Calculated properties

ordered IrSi0.25Ge0.75 (Cm), at the lattice parameters of Co4SiGe3 by GGA-PBEsol → calculated band gap 0.00 eV
RuFe2Pt (P4/mmm), -0.5% (001) biaxial strain by GGA-PBEsol → volume 12.8 Å^3/atom
Al2InGa3As6 (P31m), +0.8% biaxial strain in the (0001) plane by GGA-PBEsol → minimum optical phonon frequency ω_min at the Γ point (imaginary modes negative) 52.70 cm^-1
β-CuCl by GGA-PBE → calculated band gap 0.56 eV; vs measured: CuCl (F-43m): band gap = 3.4 eV